| Compound | Space group | Case | observed | Functional | Remark | Result |
|---|---|---|---|---|---|---|
| TaOI2 | - | neutral vacant I site (site 1 of 2) in a sheet, 32-atom supercell | - | r2SCAN meta-GGA | doubtful | work function 3.79 eV |
| CaMo2O4 | Imma | vanadium atom occupying a Mo lattice site, substitution level 1/8 | - | LDA+U | doubtful: the moment doesn't fit the electron count, so bands are partly filled on this k-mesh | net spin moment of the cell 0.638 μB; largest spin moment on one atom 1.822 μB |
| AlB2-type vanadium diboride (10-11) surface | - | slab thickness = 11.7 Å | VB2 (P6/mmm): work function 3.88 eV (probably effective work function, thermionic emission) | r²SCAN+D3(BJ)-ATM | - | work function 4.66 eV |
| Sc3RuGa2Al3 | P-62m | - | - | MACE-MPA-0 (machine-learned potential) | without LO-TO splitting | highest zone-center phonon 313 cm⁻¹ |
| WMo5C3 | Cm | neutral vacant Mo site (site 4 of 5), 36-atom supercell | - | r²SCAN+SOC | - | density of states within about 0.4 eV of the Fermi level 0.476 states/eV per atom |
| BaPd6Ge4 | P-6m2 | neutral Ge self-interstitial, 33-atom cell, μ_i = μ_i(pure element) | - | HSE06 hybrid DFT | doubtful: it includes the strain energy of another functional's geometry | formation energy 2.50 eV |
| Pd3Cu13 | Amm2 | - | - | r2SCAN meta-GGA | - | density of states within about 0.4 eV of the Fermi level 0.290 states/eV per atom |
| Ga5As4Sb | I-4 | Cd atom occupying a Ga lattice site (next to 4 As), substitution level 1/20 | - | HSE06 hybrid DFT | - | computed widest gap near the Fermi level 1.012 eV; computed gap between filled and empty levels 0.000 eV |
| NbCrN | P4/nmm | Cu substituting for Cr, 1 in 8 | - | r²SCAN+rVV10 | - | substitution energy 1.49 eV |
| Ti3Fe8Pt | P3m1 | neutral antisite Ti on the Fe sublattice (site 3 of 4), 36-atom supercell | - | r2SCAN meta-GGA | doubtful | mean outward shift of the defect site's first shell of neighbours 0.030 Å; largest shift of a host atom 0.071 Å |
| ScRhPtSn | I-4m2 | - | - | PET-MAD-S 1.6 (machine-learned potential) | - | bulk modulus 145 GPa |
| Ti2CSb | R-3m | - | - | SCAN+rVV10 | doubtful: it includes the strain energy of another functional's geometry | formation energy -0.76 eV per atom |
| RuCo2Al | - | thin film exposing the (110) face, t ≈ 8 Å, outermost Al atoms replaced with Ti | - | r2SCAN meta-GGA | doubtful | magnetic moment 0.95 μB per atom |
| CaY2Se4 | P2/m | Sb atom occupying a Se lattice site (4-fold site), substitution level 1/16 | - | DFT (PBEsol) | doubtful | net spin moment of the cell 0.164 μB; largest spin moment on one atom 0.059 μB |
| Sn2Si5 | P1 | - | - | r²SCAN+SOC | - | density of states within about 0.4 eV of the Fermi level 0.080 states/eV per atom |
| CaLaZn | I4mm | neutral antisite Ca on the Zn sublattice, 27-atom supercell | - | HSE06 hybrid DFT | - | density of states within about 0.4 eV of the Fermi level 0.810 states/eV per atom |